Simulation summary

elementary step Si$_{3}$H$_{8}$(ads) + I(ads) → SiH$_{3}$SiH$_{2}$SiH$_{2}$(ads) + HI(ads) on Si-terminated Mo$_{3}$Si(110) at a precoverage of 5.9 I nm⁻², cell cross-section 1.35 nm^2
functional: harmonic transition-state theory on optB88-vdW//rev-vdW-DF2
remark: the same calculation in rev-vdW-DF2 missed its lab check on clean surfaces' barriers; it may split as it lands; the layer rearranges into a higher form than its reference, and a lower one may exist
log10 of the forward rate constant in s⁻¹ at 200 °C, per site at unit coverages: -9.7
log10 of the forward rate constant in s⁻¹ at 300 °C, per site at unit coverages: -6.2
log10 of the forward rate constant in s⁻¹ at 400 °C, per site at unit coverages: -3.6

the gas-phase ligand exchange MoH2(O)Cl2 + SiH4 → MoH3(O)Cl + SiH3Cl
functional: ωB97X-D3(BJ)
Mo–Cl bond distance (reacting bond, first reactant): 2.27 Å
MBO(Mo–Cl) for the reacting bond in the first reactant: 1.02
q(Mo) (Hirshfeld, reactant 1): 0.71 e
r(Si-H) for the reacting bond of reactant 2: 1.48 Å
Mayer's bond order for the reacting silicon-hydrogen bond in the second-listed reactant: 0.96
Hirshfeld charge on Si in the second reactant: 0.29 e